Computed values

cation-anion co-doped m-Hf$_{0.5}$Zr$_{0.5}$O$_{2}$ (P21/c), Y on 6.25% of cation sites, H on 3.12% of anion sites, zero external stress, random alloy modelled by one Hf$_{15}$Zr$_{15}$Y$_{2}$O$_{62}$H$_{2}$ SQS by r²SCAN+rVV10 (remark: not checked against measurements) → mean electronic dielectric constant 4.68
6-coordinate surface site on α-AlF$_{3}$(01$\bar{1}$2), reaction Al* + 3 F* + 2 NH3(g) → Al vacancy + AlF(NH2)2(g) + 2 HF(g) at a top Al atom (originally bonded to 6 F), in-plane supercell area: 1.92 nm2 by ωB97M-V//r²SCAN+rVV10 (remark: r2SCAN+rVV10 missed its lab check on which materials etch) → overall energy of reaction per atom etched 7.33 eV
fluorinated m-ZrO$_{2}$($\bar{1}$11) at 18.0 F/nm², etch step HBr(g) → Br (on 1 Zr) + H (on 1 O), with the surface's Zr-F and Zr-F formed, and O-Zr and Zr-F parted (HBr splitting its H-Br bond, starting over Zr and O), lateral cell size: 1.33 nm² by HSE06-D3(BJ)//r²SCAN+rVV10 (remark: the surface is metastable, as it has a lower form) → calculated electronic gap of the starting thin slab model, counting surface states 5.85 eV, vacuum-referenced highest occupied eigenvalue of the slab prior to the step -10.49 eV, energy of the lowest unoccupied state of the initial slab, referenced to vacuum -4.64 eV, calculated thin-slab band gap including surface states with the products adsorbed 3.93 eV
HfZrO4 (P21), Ag on Hf's site, an ordered alloy by DD-RSH-CAM → ZPL (e⁻ capture at q = -2) 3.44 eV, relaxation energy for electron capture in charge state -2 1.23 eV, mean phonon energy of the q → q − 1 electron-capture transition with q = -2 68 meV, lower bound to the Huang-Rhys S factor for electron capture at a centre in charge state -2 18.1, classical CC-diagram barrier to nonradiative electron trapping by a defect of charge -2 1.00 eV, peak emission energy E$_{em}$ for electron capture at charge -2 (if radiative) 2.21 eV
amorphous Ga-Zn oxide (Ga:Zn = 1:2), O atom (bonded to 2 Ga and 2 Zn; 2.68 Å from the defect) at interstitial H (charge +1; as a hydroxyl; nearest metals Zn at 2.4 Å, Ga at 2.4 Å, Zn at 2.5 Å, Zn at 2.7 Å and Ga at 2.9 Å) by LAK on r²SCAN geometries (remark: such values missed their lab check; a learned potential made the glass) → ¹⁷O quadrupolar coupling constant C_Q 2.51 MHz
Pt2 Si1 (I4/mmm), free-standing 0.63 nm diameter [100] nanowire, 8 atoms/cell, cell formula Pt$_{5}$Si$_{3}$ by r2SCAN → bond deficit of the ideal cut normalised to the bulk bond count (r$_{cut}$ = 2.97 Å) 38 %, fraction of atoms with CN < CN_bulk in the ideal bulk-truncated structure 88 %
clean, distorted cubic TaN(100) surface, Si atom (in SiH2; bonded to 2 H, and to N of the surface) of reacted SiH3Cl (split into SiH2 (on N and Ta), H (on Ta) and Cl (on Ta)), surface coverage 0.65 nm⁻² by r²SCAN ΔSCF on r²SCAN+rVV10 geometries (remark: its lab check passed, but had no case like this; the thin slab distorts; the surface is metastable, as it has a lower form; the slab is probably too thin, so it may be 0.4 eV off; other products may be lower) → E$_{B}$(Si 2p3/2) (E$_{F}$ = 0, calibrated to one experimental line) 100.54 eV
non-crystalline Ga-Zn oxide of metal composition Ga:Zn = 1:5, Zn atom (bonded to 3 O and 1 H; to 4 O without the defect; 1.79 Å from the defect) at an O vacancy holding one H (charge +1; as H on metal; the missing O was bonded to 1 Ga and 2 Zn; nearest metals Ga at 1.8 Å, Zn at 1.9 Å, Zn at 2.4 Å, Zn at 3.3 Å and Zn at 3.6 Å) by LAK on r²SCAN geometries (remark: such values missed their lab check; a learned potential made the glass; the sign means little, as η is near 1) → electric quadrupole interaction constant C_Q(⁶⁷Zn) -18.9 MHz
bare Mo(110), C atom (bonded to 3 H and N; one of 4 alike) of intact adsorbed W(NtBu)2(NMe2)2, coverage 0.65 per nm² by PBEsol ΔSCF on r²SCAN+rVV10 geometries (remark: its lab check passed, but had no case like this; partly dissociated, with a bond stretched by over 18%; at best metastable, as a reacted form is lower) → E$_{B}$(C 1s) (E$_{F}$ = 0, calibrated to one experimental line) 285.21 eV
Ga7AlAs8 (F-43m), Au on Ga's site, an ordered alloy, on the 4a site with 4 As neighbours at a mean 2.46 Å by DD-RSH-CAM (remark: may be too deep) → emission FWHM at 300 K for hole capture in charge state -2 0.19 eV
bond-breaking step RuCl₄* → RuCl₃* + chlorine adatom on ruthenium (0001) with a preadsorbed CH₃ density of 5.9 nm⁻², cell cross-section 1.02 nm^2 by harmonic transition-state theory on optB88-vdW//rev-vdW-DF2 (remark: the same calculation in rev-vdW-DF2 missed its lab check on clean surfaces' barriers; the saddle has no imaginary mode on a rigid slab; the layer rearranges into a higher form than its reference, and a lower one may exist; may be too fast, as any rise to the separated fragments isn't counted) → log10 of the forward rate constant in s⁻¹ at 200 °C 10.2, log10 of the forward rate constant in s⁻¹ at 300 °C 10.7, log10 of the forward rate constant in s⁻¹ at 400 °C 11.0, decadic logarithm of the reactive sticking coefficient at 300 °C in the absence of blocking by the layer 0.0
non-crystalline In-Zn oxide of metal composition In:Zn = 2:1, O atom (bonded to 3 In at 2.05 to 2.16 Å), quenched sample no. 8, free of defects by HSE06 on r²SCAN geometries (remark: such values missed their lab check; a learned potential made the glass) → ¹⁷O quadrupolar coupling constant C_Q 6.37 MHz
bare Si0.5Ge0.5(100), with buckled dimers (p(2×2)), etch step (*Ge)(*GeCl)(*Si)SiCl → the surface without it + SiCl2(g) (SiCl2 leaving, with its neighbour's Cl; once the site has reacted with 1 Cl2), 1.22 nm² cell by r²SCAN+rVV10 (remark: one random arrangement of the alloy; the saddle covers only part of the step) → zero-point vibrational energy correction to the barrier -0.02 eV
aqueous reaction of water with the SiO$_{2}$ model cluster SiF$_{3}$-OSiH$_{3}$ that breaks the Si–O bond, associative pathway in pure water, 6 extra explicit H2O by r²SCAN-D4/SMD//B3LYP-D4 (remark: this method missed its lab check; the change with temperature is unreliable; rough, as its top isn't a saddle) → log10(k$_{Eyring}$/s⁻¹) per bond at 80 °C in pure water 8.5, log10(k$_{Eyring}$/s⁻¹) per bond at 160 °C in pure water 7.9
HfO2 (Pca21), La on Hf's site, charge +1, spin 1, about C1 symmetry, nucleus: Hf with 7 O at 2.03 to 2.26 Å, 8.28 Å from the atom with the most spin by HSE06 (remark: a lower, rearranged state exists; the defect's images may have set the spin's place; the electron may be partly the host's own) → local spin population from Voronoi analysis 0.007 electrons, integrated p spin density inside the atomic PAW sphere 0.003 electrons, d contribution to the site's PAW-sphere spin magnetisation 0.003 electrons
non-crystalline Ga-Zn oxide of metal composition Ga:Zn = 5:1, O atom (bonded to 2 Ga and 1 Zn; 3.87 Å from the defect) at an O vacancy holding one H (charge -1; as H on metal; the missing O was bonded to 3 Ga; nearest metals Ga at 1.6 Å, Ga at 1.7 Å, Ga at 2.1 Å, Ga at 3.2 Å and Ga at 3.6 Å) by LAK on r²SCAN geometries (remark: such values missed their lab check; a learned potential made the glass; metals trap two of the electrons) → ¹⁷O quadrupolar coupling constant C_Q 4.08 MHz
an α-In2Se3-type monolayer of AlInSeTe2 (Te-Al-Se-In-Te from the bottom), the polar form is the one with its fourfold metal below, in a form with sixfold metals and the middle anion centred (AbCaB), on its own relaxed lattice by PBEsol (remark: not checked against measurements; the gap closes away from the polar form, so it's sensitive to the k-mesh) → E − E$_{polar}$ 277.71 meV per 5-atom cell
(101) surface of α-cristobalite SiO$_{2}$ with a single-silanol density of 4.9 nm⁻², surface O atom (bonded to H and Si, and to Hf of the adsorbate; donating an H bond to O; 0.1 Å above the adsorbate-free surface's top heavy atom) beside the adsorbed product of the step O-Hf(NEtMe)3* + O → O-HfO(NEtMe)2* + NEtMe (earlier: Hf(NEtMe)4 binds at O-H and loses NEtMe as HNEtMe), surface coverage 0.61 nm⁻² by PBEsol ΔSCF on r²SCAN+rVV10 geometries (remark: its lab check passed, but had no case like this; the product may have lower forms) → binding energy E$_{b}$ of the oxygen 1s level with respect to the vacuum level of the surface without adsorbates (calibrated to one measured line) 538.43 eV, O 1s binding energy shift relative to the substrate peak 0.49 eV
Al1 N1, Na replacing Al (Na$_{\mathrm{Al}}$), net charge 0, S = 1 spin state, roughly Cs-symmetric by HSE06 → combined contribution of all aluminum atoms to the net spin magnetisation 0.00 electrons, combined contribution of all nitrogen atoms to the net spin magnetisation 1.95 electrons, combined contribution of all sodium atoms to the net spin magnetisation 0.06 electrons
breaking of the Si-N bond of Si(OSiH$_{3}$)(NH$_{2}$)$_{2}$-NHSiH$_{3}$ by HF together with H$_{3}$PO$_{4}$ in water (silicon oxynitride cluster model), microsolvated by 3 additional H2O, c(preassociated etchant) = 1 mol/L, associative path by ωB97M-V/SMD//B3LYP-D4 (remark: this method missed its lab check; in ωB97M-V/SMD it lies below a neighboring minimum, so is no barrier from that side) → relative Gibbs energy of TS2 (hydrogen transfer, 25 °C, separated reactants as zero) -47.0 kJ mol⁻¹
saddle point for the gas-phase SiH$_{2}$ClN(CH$_{3}$)$_{2}$ + HCl → SiHCl$_{2}$N(CH$_{3}$)$_{2}$ + H$_{2}$ protonolysis reaction, singlet pathway by ωB97X-D3(BJ) → bond-breaking Si···H distance 1.72 Å, Mayer bond index of the breaking Si···H bond 0.40, bond-breaking H···Cl distance 1.74 Å, Mayer bond index of the breaking H···Cl bond 0.25, Si-Cl distance (forming bond) 2.53 Å, Mayer bond order (MBO) of the Si–Cl bond being formed 0.57
2H-WS$_{2}$ (space group P63/mmc) with Mn replacing 4.17% of the W atoms (7.7×10²⁰ cm⁻³), bulk, supercell with neutral dopants, fixed undoped r2SCAN+rVV10 lattice, Wyckoff site symmetry mm2, spin-orbit coupling omitted by LAK on r²SCAN+rVV10 geometries (remark: not checked against measurements; another form is close in energy, and other methods may prefer it; the valence band edge is ill-defined) → calculated average majority-spin in-gap impurity band energy relative to the VBM 0.69 eV, calculated bottom of the majority-spin impurity band in the band gap, measured from the valence band maximum 0.52 eV, calculated top of the majority-spin in-gap impurity band relative to the VBM 0.91 eV, in-gap impurity band filling (majority spin) 0.0 %, dopant (Mn) contribution to the spin-majority defect band in the gap 34 %, weight on the first coordination shell of Mn of the majority-spin impurity band (IB) within the bandgap 26 %
porous organosilicate glass (SiCOH) with two methyl groups to three Si (modelled as Si27C18O45H54), reaction Si-CH3 + HBr → Si-Br + CH4 of one molecule with one Si-CH3 bond, at one 1.84 Å bond picked for a low transition state, with the attacked Si bonded to 3 O and 1 C, and the leaving C to 3 H and 1 Si at angles of 111°, 111° and 112° to the bond by PBE0-D3(BJ) on r²SCAN+rVV10 geometries (remark: barely checked against measurements; the glass is a bond-switching model; probably about 0.2 eV too low, to judge by coupled cluster on molecules) → E$_{TS}$ (vs. free gas + empty glass) 1.28 eV, transition-state energy above the molecule's lowest state beside the bond 1.73 eV
amorphous In-Ga-Zn oxide (In:Ga:Zn = 1:3:2), O atom (neighbours Ga at 1.80 Å (which has 4 O), Zn at 1.87 Å (4 O), Zn at 1.99 Å (3 O)), defect-free, quenched sample 8, 1 eV broadening, energy scale calibrated to ZnO's measured peak by r²SCAN with half a core hole (remark: such values missed their lab check; a learned potential made the glass) → X-ray absorption onset E$_{onset}$ at the O K edge (0.25 Mb criterion) 532.48 eV, intensity-weighted mean energy of the O K-edge absorption (528–548 eV) 539.07 eV, O K-edge XAS peak position (1st of 3 peaks) 535.1 eV, absorption peak position E$_{peak}$ at the O K edge (peak 2 of 3) 537.2 eV, E$_{peak}$ (O K-edge absorption, peak 3 of 3) 544.6 eV
otherwise pristine InAs(001)-(2×4)β2, reaction PH3(g) + Cl* → PH2* + HCl(g) (exchange with a surface group; the molecule's H atom bonds to the surface group's Cl atom, and the rest of the molecule stays on the surface) at a surface In atom at the trench's edge, with an H-terminated As neighbour, 2.96 nm² supercell by r²SCAN+rVV10 (remark: not checked against measurements) → pre-reaction adsorption energy, negative when bound -0.83 eV, reaction energy ΔE, separated reactants → separated products 1.11 eV, reaction energy at the most stable site found, from separated reactants to separated products 0.69 eV, product-complex energy relative to the separated reactants (products adsorbed, not yet desorbed) 0.49 eV, desorption energy of the gas-phase product 0.62 eV
N-vacancy–2F complex near the interface of a SiO$_{2}$ overlayer on GaN(1$\bar{1}$00), z = 0.5 Å into GaN, with z = 0 at interface 1 by HSE06 (remark: one site in one model; a metastable level; its depth differs with its charge; this method missed its lab check) → 0/-1 trap level above the GaN valence band edge 2.45 eV
splitting of surface-bound SiICH₃ into surface-bound SiCH₃ and one iodine adatom on the molybdenum/silicon-terminated (110) face of tetragonal MoSi₂ by harmonic transition-state theory on optB88-vdW//rev-vdW-DF2 (remark: the same calculation in rev-vdW-DF2 missed its lab check on barriers; the saddle has no imaginary mode on a rigid slab) → log10 of the forward rate constant in s⁻¹ at 200 °C 12.4, log10 of the forward rate constant in s⁻¹ at 300 °C 12.5, log10 of the forward rate constant in s⁻¹ at 400 °C 12.5, 300 °C reverse rate constant per site at unit coverages, log10(k/s⁻¹) 7.8
Al(111) (clean surface), ordered monolayer of the phosphonic acid C11H23O3P (R-PO(OH)2 → RPO3H* + ½ H2, R = undec-10-enyl), grafting density 4.84 molecules/nm², 1 per simulation cell by r²SCAN+rVV10 on rev-vdW-DF2 geometries (remark: not checked against measurements; a thicker slab binds a little more weakly) → SAM formation energy per molecule vs the unfunctionalized surface and gas-phase precursor (negative if exothermic) -3.31 eV
the gas-phase reaction RuCp2 + Si(NH2)(OSiH3)3 → Ru(NH2)Cp + Si(OSiH3)3(cyclo[CHCHCHCHCH]), second reactant: a molecular model of an amino group on oxide; surface modeled: silicon oxynitride by ωB97X-D3(BJ) → new Ru–N bond length in the first product 1.90 Å, Ru–N Mayer bond order in the first product (new bond) 0.90, q$_{Hirshfeld}$(Ru) in product 1 0.33 e, length of the newly formed Si–C bond in the second product 1.87 Å, BO_Mayer(Si–C) of the new bond in product 2 0.98, Hirshfeld charge q(Si) at the reaction site of product 2 0.56 e
amorphous Ga-Zn oxide (Ga:Zn = 2:1), O atom (bonded to 2 Ga and 1 Zn; 2.79 Å from the defect) at interstitial H (charge -1; as H on metal; nearest metals Ga at 1.5 Å, Zn at 2.2 Å, Ga at 2.7 Å, Ga at 3.2 Å and Zn at 3.7 Å) by r2SCAN (remark: such values missed their lab check; a learned potential made the glass; usually not the lowest form at this charge) → ¹⁷O quadrupolar coupling constant C_Q 5.11 MHz, asymmetry η$_{Q}$ of the quadrupole coupling tensor 0.53
α-Ga2O3 (R-3c) with Sn on 3.12% of the Ga sites (1.3×10²¹ cm⁻³), periodic array of neutral dopants, at the undoped r2SCAN lattice, no spin-orbit coupling by LAK on r²SCAN geometries (remark: the same calculation in HSE06 missed its lab check) → electron optical mass parallel to c for the rigid-band host at equal carrier concentration 0.455 m0, m*$_{opt}$ ⊥ c (undoped host, rigid bands, same n) 0.430 m0
alpha-Al$_{2}$O$_{3}$ (R$\bar{3}$c), Si replacing Al neighboring C replacing O (Si$_{\mathrm{Al}}$–C$_{\mathrm{O}}$), charge +2, spin 1/2, about C1 symmetry, nucleus: C with 1 O at 1.53 Å, 1 Si at 1.87 Å and 2 Al at 2.07 to 2.09 Å, part of the defect and with the most spin by PBEsol on HSE06 geometries → isotropic HFCC for ¹³C 58.7 MHz, dipolar part of the ¹³C hyperfine interaction, (A∥ − A$_{iso}$)/2 65.5 MHz, local spin population from Voronoi analysis 0.639 electrons